At the DFT (PBEsol) level, MnCoNi$_{2}$Al$_{4}$ in P4/mmm shows a stiffness matrix element C33 of 277.1 GPa, a stiffness matrix element C44 of 132.1 GPa, a ν$_{H}$ of 0.260, a longitudinal sound velocity v$_{l}$ (polycrystalline) of 7.251 km/s, a S-wave velocity of the polycrystalline material of 4.127 km/s and a θ$_{D}$ from elastic constants of 602.5 K.
According to r2SCAN meta-GGA, Hf$_{2}$Ni$_{4}$ZnAl in P$\bar{3}$m1 has a stiffness matrix element C33 of 261.3 GPa, a stiffness matrix element C44 of 64.19 GPa, a ν$_{H}$ of 0.329, a longitudinal sound velocity v$_{l}$ (polycrystalline) of 5.019 km/s, a S-wave velocity of the polycrystalline material of 2.531 km/s and a θ$_{D}$ from elastic constants of 349.7 K.
At the r2SCAN meta-GGA level, CdSc4Ir2 in R-3m shows a stiffness matrix element C33 of 161.7 GPa, a stiffness matrix element C44 of 46.47 GPa, a ν$_{H}$ of 0.367, a longitudinal sound velocity v$_{l}$ (polycrystalline) of 4.440 km/s, a S-wave velocity of the polycrystalline material of 2.034 km/s and a θ$_{D}$ from elastic constants of 252.4 K.
According to HSE06 hybrid DFT, BeCdO$_{2}$ in I$\bar{4}$2d has a stiffness matrix element C33 of 149.3 GPa, a stiffness matrix element C44 of 97.47 GPa, a ν$_{H}$ of 0.318, a longitudinal sound velocity v$_{l}$ (polycrystalline) of 6.233 km/s, a S-wave velocity of the polycrystalline material of 3.220 km/s and a θ$_{D}$ from elastic constants of 491.3 K.
At the DFT (PBEsol) level, BaLa$_{4}$Y$_{4}$ in I4/mmm shows a stiffness matrix element C33 of 48.62 GPa, a stiffness matrix element C44 of 29.13 GPa, a ν$_{H}$ of 0.232, a longitudinal sound velocity v$_{l}$ (polycrystalline) of 3.146 km/s, a S-wave velocity of the polycrystalline material of 1.859 km/s and a θ$_{D}$ from elastic constants of 189.2 K.
According to BEEF-vdW, H$_{2}$Cd$_{2}$O$_{3}$ in P$\bar{3}$m1 has a stiffness matrix element C33 of 35.58 GPa, a stiffness matrix element C44 of 7.39 GPa and a ν$_{H}$ of 0.303.
According to r2SCAN meta-GGA, RbLiZnTe$_{2}$ in I$\bar{4}$m2 (on the lattice of KLiZnTe2) has a stiffness matrix element C33 of 44.32 GPa, a stiffness matrix element C44 of 13.88 GPa, a ν$_{H}$ of 0.264, a longitudinal sound velocity v$_{l}$ (polycrystalline) of 3.221 km/s, a S-wave velocity of the polycrystalline material of 1.824 km/s and a θ$_{D}$ from elastic constants of 197.6 K.
According to DFT (PBEsol), chalcopyrite lithium indium telluride has a stiffness matrix element C33 of 38.31 GPa, a stiffness matrix element C44 of 14.82 GPa, a ν$_{H}$ of 0.324, a longitudinal sound velocity v$_{l}$ (polycrystalline) of 2.867 km/s, a S-wave velocity of the polycrystalline material of 1.462 km/s and a θ$_{D}$ from elastic constants of 153.0 K.
At the DFT (PBEsol) level, Ti2CrAg in P4/mmm (on the lattice of Zr2CrAg) shows a stiffness matrix element C33 of 42.93 GPa, a stiffness matrix element C44 of 11.10 GPa, a ν$_{H}$ of 0.312, a longitudinal sound velocity v$_{l}$ (polycrystalline) of 3.433 km/s, a S-wave velocity of the polycrystalline material of 1.794 km/s and a θ$_{D}$ from elastic constants of 228.1 K.
At the r2SCAN meta-GGA level, ZnGeO3 in R32 (on the lattice of NiGeO3) shows a stiffness matrix element C33 of 393.2 GPa, a stiffness matrix element C44 of 84.28 GPa, a ν$_{H}$ of 0.339, a longitudinal sound velocity v$_{l}$ (polycrystalline) of 7.412 km/s, a S-wave velocity of the polycrystalline material of 3.656 km/s and a θ$_{D}$ from elastic constants of 577.0 K.
According to DFT (PBEsol), HfAuGa in P-62m (on the lattice of HfRhGa) has a stiffness matrix element C33 of 206.0 GPa, a stiffness matrix element C44 of 90.44 GPa, a ν$_{H}$ of 0.380, a longitudinal sound velocity v$_{l}$ (polycrystalline) of 4.328 km/s, a S-wave velocity of the polycrystalline material of 1.906 km/s and a θ$_{D}$ from elastic constants of 252.9 K.
According to DFT (PBEsol), Ba$_{2}$AuNiSb$_{2}$ in P$\bar{6}$m2 has a stiffness matrix element C33 of 69.37 GPa, a stiffness matrix element C44 of 26.27 GPa, a ν$_{H}$ of 0.297, a longitudinal sound velocity v$_{l}$ (polycrystalline) of 3.463 km/s, a S-wave velocity of the polycrystalline material of 1.859 km/s and a θ$_{D}$ from elastic constants of 201.7 K.